Calculated properties

PBEsol predicts that Au$_2$LiNaGe$_2$ (Imm2) has a density of states within about 0.2 eV of the Fermi energy of 0.261 states/eV per atom.